Calculated properties

Calculations on As2LaRu2 in I4/mmm with r2SCAN yield a room-temperature resistivity of 87.0 uOhm cm.
Calculations on L21 MgNi2Sb with PBEsol + spin-orbit coupling yield a room-temperature resistivity of 20.0 uOhm cm.
With r2SCAN, we obtain for ErCuSb2 in P4/nmm a room-temperature resistivity of 20.0 uOhm cm.
With r2SCAN, we obtain for Sr2N in R-3m a room-temperature resistivity of 8.5 uOhm cm.
With PBEsol + spin-orbit coupling, we obtain for Hf2PdSb3 in P-4m2 a room-temperature resistivity of 43.0 uOhm cm.
Calculations on Sc3Si5 in Fdd2 with r2SCAN yield a room-temperature resistivity of 38.0 uOhm cm.
Calculations on MgTi3N in Pm-3m with r2SCAN yield a room-temperature resistivity of 39.0 uOhm cm.
Calculations on W3Mo in P4/mmm with PBEsol + spin-orbit coupling yield a room-temperature resistivity of 6.0 uOhm cm.